Calculations on a freestanding (100)-oriented HfO2 thin film 6 cation layers thick, cut from the ferroelectric orthorhombic Pca2_1 phase (polarization along c, NH3 adsorbed on both sides, 1 per side per 25 Å² surface cell) with HSE06 on r2SCAN+rVV10 geometries (remark: not checked against measurements; sensitive to the arrangement of H; the k-mesh can miss a band edge) yield a depth of the bulk conduction band minimum below the higher of the two surface vacuum levels of 1.32 eV and an electron affinity (EA) based on the bulk conduction band edge, on the side where the vacuum level is lower of 0.09 eV.
With PBEsol on rescaled r2SCAN geometries, we obtain for a free-standing 0.94 nm thick (10-10) film of Ru [P63/mmc] (8 atomic layers, both faces Ru-terminated and cut 0.78 Å above the next layer, 300 K, current along [1-210]) (remark: not checked against measurements; functionals differ widely on its moments) a conductance per unit width in the ballistic limit (Fermi energy shifted by -0.2 eV) of 15.9 G₀/nm, a conductance per unit width in the ballistic limit (Fermi energy shifted by -0.1 eV) of 15.9 G₀/nm, a conductance per unit width in the ballistic limit (Fermi energy shifted by +0.1 eV) of 18.6 G₀/nm and a conductance per unit width in the ballistic limit (Fermi energy shifted by +0.2 eV) of 20.7 G₀/nm.